Pt₃Pd₄ (space group R3) by HSE06 -> mean density of states in a window of roughly ±0.2 eV centred on EF 1.236 states/eV per atom
Ni₃AgCu₂Al₂ (space group Pmmm) by r2SCAN -> mean density of states in a window of roughly ±0.2 eV centred on EF 0.341 states/eV per atom, Hill shear modulus 72.20 GPa, VRH Young's modulus 189.4 GPa, Voigt-Reuss-Hill Poisson ratio ν_VRH 0.312, longitudinal sound speed in the polycrystalline material 5.765 km/s, transverse sound velocity vt of the polycrystalline aggregate 3.014 km/s
ZnSnSe (space group P3m1) by PBEsol -> mean density of states in a window of roughly ±0.2 eV centred on EF 0.342 states/eV per atom, mean carrier speed at the Fermi energy 8.514 10⁵ m/s, Hill shear modulus 25.89 GPa, VRH Young's modulus 67.59 GPa, elastic stiffness coefficient c11 92.15 GPa, elastic stiffness coefficient c12 29.93 GPa
Sc₆TeSe (space group Amm2), under biaxial strain of +3% in the (001) plane by HSE06 (remark: doubtful: the average over energy may be far from the value at the Fermi level itself, and can even change the other way) -> mean density of states in a window of roughly ±0.2 eV centred on EF 0.874 states/eV per atom
Sc₃Rh₂Pt (space group P4/mmm), under biaxial strain of -2% in the (001) plane by PBEsol (remark: doubtful: the k-mesh, or the interpolation on it, may be too coarse) -> mean density of states in a window of roughly ±0.2 eV centred on EF 0.415 states/eV per atom, total energy per atom referenced to zero strain 10.32 meV atom⁻¹, half-trace of the in-plane stress tensor (compression negative) -4.359 GPa
Ti₄Mn₃Pd (space group P4/mmm), uniaxial strain ∥ [110]: +1.6% by LDA -> mean density of states in a window of roughly ±0.2 eV centred on EF 0.751 states/eV per atom, spin polarization P close to the Fermi level -21.42 %, maximum site-projected spin moment 0.339 μB
In (space group Im-3m) by HSE06 -> mean density of states in a window of roughly ±0.2 eV centred on EF 0.416 states/eV per atom, mean carrier speed at the Fermi energy 16.96 10⁵ m/s
TiNb4C4 (space group I4/m), +2% uniaxial strain along [110], other dimensions held by r2SCAN -> mean density of states in a window of roughly ±0.2 eV centred on EF 0.458 states/eV per atom, total energy per atom referenced to zero strain 6.376 meV atom⁻¹, uniaxial stress σ (positive in tension) 8.091 GPa
HfAlGe (space group Cmcm) by vdW-DF-C09 -> mean density of states in a window of roughly ±0.2 eV centred on EF 0.427 states/eV per atom
Ca2Ni3CuSiGe (space group P3m1) by SOGGA -> mean density of states in a window of roughly ±0.2 eV centred on EF 0.516 states/eV per atom
Ti₃Mo₅ (space group P4/mmm), fixed Ti₃Co₅ cell by mBEEF -> mean density of states in a window of roughly ±0.2 eV centred on EF 0.781 states/eV per atom
Mg₅Zr₃ (space group I4/mmm) by HSE06 -> mean density of states in a window of roughly ±0.2 eV centred on EF 0.793 states/eV per atom
HgZnSSe (space group P2/m), on the lattice of CdZnSSe by SOGGA11 -> mean density of states in a window of roughly ±0.2 eV centred on EF 0.268 states/eV per atom
VFe₂Pt₂ (space group C2/m), uniaxial strain ∥ [010]: -2% by PBEsol (remark: doubtful) -> mean density of states in a window of roughly ±0.2 eV centred on EF 1.019 states/eV per atom, spin polarization P close to the Fermi level -29.73 %, maximum site-projected spin moment 2.519 μB, total energy per atom referenced to zero strain 2.197 meV atom⁻¹, uniaxial stress σ (positive in tension) -2.619 GPa
La₂Ir₄GaSn₃ (space group P-4m2) by TASK -> mean density of states in a window of roughly ±0.2 eV centred on EF 0.576 states/eV per atom
Ni2AuIn (space group P4/mmm), +1.5% biaxial strain in the (100) plane, other dimensions held by TASK -> mean density of states in a window of roughly ±0.2 eV centred on EF 0.276 states/eV per atom, mean carrier speed at the Fermi energy 4.367 10⁵ m/s
SnBiAs₂ (space group R3m) by LDA -> mean density of states in a window of roughly ±0.2 eV centred on EF 0.432 states/eV per atom, mean carrier speed at the Fermi energy 7.826 10⁵ m/s
Sn2Se3Te (space group R3m) by rVV10 -> mean density of states in a window of roughly ±0.2 eV centred on EF 0.730 states/eV per atom
Ru₂PtAl₃ (space group P4/mmm) by HSE06 -> mean density of states in a window of roughly ±0.2 eV centred on EF 0.198 states/eV per atom
PtNi₆Ge (space group P-6m2), non-spin-polarized by LDA (VWN) -> mean density of states in a window of roughly ±0.2 eV centred on EF 1.800 states/eV per atom
Sc₄P₃S (space group Cmmm), under biaxial strain of -0.8% in the (100) plane by r2SCAN+D3(BJ)-ATM -> mean density of states in a window of roughly ±0.2 eV centred on EF 0.204 states/eV per atom, total energy per atom referenced to zero strain 1.691 meV atom⁻¹, half-trace of the in-plane stress tensor (compression negative) -1.879 GPa
RuNi₃ (space group Pm-3m), fixed RuPd₃ cell by rSCAN -> mean density of states in a window of roughly ±0.2 eV centred on EF 0.851 states/eV per atom, mean carrier speed at the Fermi energy 2.750 10⁵ m/s, spin polarization P close to the Fermi level -69.73 %, maximum site-projected spin moment 2.163 μB
GdMnRuGe₂ (space group I-4m2) by PBEsol (remark: not the ground state) -> mean density of states in a window of roughly ±0.2 eV centred on EF 0.393 states/eV per atom, spin polarization P close to the Fermi level 8.60 %, maximum site-projected spin moment 6.773 μB
Ti₂Rh₃ (space group Immm) by PBEsol -> mean density of states in a window of roughly ±0.2 eV centred on EF 0.718 states/eV per atom
Ba2CaNbS6 (space group C2/m) by r2SCAN -> mean density of states in a window of roughly ±0.2 eV centred on EF 0.784 states/eV per atom
IrAg (space group Pm-3m) by LDA -> mean density of states in a window of roughly ±0.2 eV centred on EF 1.624 states/eV per atom, mean carrier speed at the Fermi energy 3.523 10⁵ m/s
BaIr₂Ga₅ (space group Immm), +3% [001]/[100] shear strain by HSE06 -> mean density of states in a window of roughly ±0.2 eV centred on EF 0.356 states/eV per atom
Ti2InSi (space group P4/mmm) by HSE12s -> mean density of states in a window of roughly ±0.2 eV centred on EF 0.301 states/eV per atom, mean carrier speed at the Fermi energy 6.046 10⁵ m/s
TaMoN₂ (space group Pmma) by WC -> mean density of states in a window of roughly ±0.2 eV centred on EF 0.453 states/eV per atom
Ba₄Ga (space group I4/m) by TM -> mean density of states in a window of roughly ±0.2 eV centred on EF 0.906 states/eV per atom
V₂O (space group P-3m1) by mBEEF -> mean density of states in a window of roughly ±0.2 eV centred on EF 0.652 states/eV per atom, mean carrier speed at the Fermi energy 2.575 10⁵ m/s
FePdS₂ (space group P-6m2), uniaxial strain ∥ [0001]: -1% by OFR2 -> mean density of states in a window of roughly ±0.2 eV centred on EF 0.796 states/eV per atom, mean carrier speed at the Fermi energy 2.577 10⁵ m/s, spin polarization P close to the Fermi level -26.00 %, maximum site-projected spin moment 1.019 μB